formula, space group, system, method, remark, result
baddeleyite-type HfO2, -, "As substitutional on Hf (As_{Hf}), total magnetic moment 0 μB for q = +1 and 1 μB for q = 0", r²SCAN + one-dimensional multiphonon theory with HSE06 coupling, "one charge is never the lowest (negative U); from an extrapolated curve; other routes probably dominate; depends on where the coupling is taken; such values missed their lab check badly, and real capture can be far faster", direct multiphonon capture cross-section at 300 K (electron capture at charge +1) 6.9e-16 cm²
4H-SiC, P63mc, "Ni on Si's site, on the hexagonal site of Si, net spin 3 μB at charge -1 and 2 μB at charge -2", HSE06 + one-dimensional multiphonon theory, "from an extrapolated curve; such values missed their lab check badly, and real capture can be far faster", direct multiphonon capture cross-section at 300 K (electron capture at charge -1) 4.8e-19 cm²; direct multiphonon capture cross-section at 150 K (electron capture at charge -1) 1.1e-19 cm²; direct multiphonon capture cross-section at 450 K (electron capture at charge -1) 1.2e-18 cm²; direct multiphonon capture coefficient at 300 K (electron capture at charge -1) 9.5e-12 cm³/s; activation energy of the capture cross-section near 300 K (electron capture at charge -1) 0.06 eV
GaN, -, "Mn–vacancy defect pair (Mn_{Ga}–V_{Ga}), total magnetic moment 5 μB for q = 0 and 4 μB for q = -1", HSE06 + one-dimensional multiphonon theory, "the spin is unsure; the carrier moves to other atoms on the way, and a lower barrier may exist; the carrier changes its orbital on the way; other routes probably dominate; such values missed their lab check badly, and real capture can be far faster", direct multiphonon capture cross-section at 300 K (hole capture at charge -1) 3.1e-19 cm²; direct multiphonon capture cross-section at 150 K (hole capture at charge -1) 2.9e-19 cm²; direct multiphonon capture cross-section at 450 K (hole capture at charge -1) 5.7e-19 cm²; direct multiphonon capture coefficient at 300 K (hole capture at charge -1) 3.2e-12 cm³/s; activation energy of the capture cross-section near 300 K (hole capture at charge -1) 0.02 eV